Calculated properties

Task: estimate the r2SCAN result for La2CoGeN (space group P21/m).
Answer: elastic stiffness constant C$_{11}$ 117 GPa, elastic stiffness constant C$_{12}$ 55.8 GPa, elastic stiffness constant C$_{13}$ 49.7 GPa, elastic stiffness constant C$_{22}$ 134 GPa, elastic stiffness constant C$_{23}$ 60.8 GPa and elastic stiffness constant C$_{33}$ 134 GPa

Q: What does r2SCAN give for Co7Si (space group Fm-3m)?
A: The elastic stiffness constant C$_{11}$ is 255 GPa, the elastic stiffness constant C$_{12}$ is 180 GPa and the elastic stiffness constant C$_{44}$ is 147 GPa.

Q: What does r2SCAN give for NaHg$_{2}$O$_{2}$I (space group P6$_{2}$22)?
A: The elastic stiffness constant C$_{11}$ is 88.9 GPa, the elastic stiffness constant C$_{12}$ is 49.4 GPa, the elastic stiffness constant C$_{13}$ is 13.7 GPa, the elastic stiffness constant C$_{33}$ is 46.6 GPa and the elastic stiffness constant C$_{44}$ is 4.7 GPa.

Q: What does r2SCAN give for Ba$_{2}$Pd$_{6}$SnSb (space group C2/m)?
A: The elastic stiffness constant C$_{44}$ is 34.6 GPa, the elastic stiffness constant C$_{55}$ is 23.6 GPa, the elastic stiffness constant C$_{66}$ is 36.6 GPa, the elastic stiffness constant C$_{15}$ is -14.6 GPa, the elastic stiffness constant C$_{25}$ is -16.7 GPa and the elastic stiffness constant C$_{35}$ is -13.8 GPa.

Task: estimate the r²SCAN+U+rVV10 result for FeBr$_{3}$ (space group R-3).
Answer: elastic stiffness constant C$_{15}$ -1.0 GPa

Task: estimate the r²SCAN+rVV10 result for C$_{10}$H$_{4}$F$_{2}$ (space group P2$_{1}$/c).
Answer: elastic stiffness constant C$_{46}$ 1.6 GPa

Task: estimate the r2SCAN result for SrPd$_{3}$Ge$_{2}$ (space group Imma).
Answer: elastic stiffness constant C$_{44}$ 36.7 GPa, elastic stiffness constant C$_{55}$ 47.9 GPa and elastic stiffness constant C$_{66}$ 38.9 GPa

Task: estimate the r2SCAN result for Y$_{2}$Nb$_{3}$Ge$_{4}$ (space group Pnma).
Answer: elastic stiffness constant C$_{44}$ 103 GPa, elastic stiffness constant C$_{55}$ 87.5 GPa and elastic stiffness constant C$_{66}$ 84.4 GPa

Task: estimate the r2SCAN result for MgSnF$_{6}$ (space group P312).
Answer: elastic stiffness constant C$_{11}$ 80.8 GPa, elastic stiffness constant C$_{12}$ 28.2 GPa, elastic stiffness constant C$_{13}$ 38.5 GPa, elastic stiffness constant C$_{33}$ 121 GPa, elastic stiffness constant C$_{44}$ 54.3 GPa and elastic stiffness constant C$_{15}$ 1.0 GPa

Q: What does r2SCAN give for Ag4Ga3Al (space group C2/m)?
A: The elastic stiffness constant C$_{11}$ is 156 GPa, the elastic stiffness constant C$_{12}$ is 58.1 GPa, the elastic stiffness constant C$_{13}$ is 69.0 GPa, the elastic stiffness constant C$_{22}$ is 95.3 GPa, the elastic stiffness constant C$_{23}$ is 91.0 GPa and the elastic stiffness constant C$_{33}$ is 112 GPa.

Task: estimate the r2SCAN result for Ba$_{2}$Sc$_{2}$Sn$_{2}$O (space group I4/mmm).
Answer: elastic stiffness constant C$_{11}$ 88.9 GPa, elastic stiffness constant C$_{12}$ 43.7 GPa, elastic stiffness constant C$_{13}$ 18.1 GPa, elastic stiffness constant C$_{33}$ 55.7 GPa, elastic stiffness constant C$_{44}$ 21.5 GPa and elastic stiffness constant C$_{66}$ 71.4 GPa

Q: What does r2SCAN give for YZn$_{6}$Ga$_{6}$ (space group Immm)?
A: The elastic stiffness constant C$_{11}$ is 88.1 GPa, the elastic stiffness constant C$_{12}$ is 62.2 GPa, the elastic stiffness constant C$_{13}$ is 59.1 GPa, the elastic stiffness constant C$_{22}$ is 132 GPa, the elastic stiffness constant C$_{23}$ is 65.9 GPa and the elastic stiffness constant C$_{33}$ is 114 GPa.